DFT results

- rhombohedral Np3PbK3S8 in R-3m: r2SCAN+rVV10 N(EF) with SOC 0.33 per eV per atom
- La2Ir4GeSb3 in P-4m2: r²SCAN N(EF) with SOC 0.57 per eV per atom
- tetragonal SnMoHf2 in P4/mmm: r²SCAN N(EF) with SOC 0.39 per eV per atom
- Fe2PtAu in P4/mmm: r²SCAN N(EF) with SOC 0.63 per eV per atom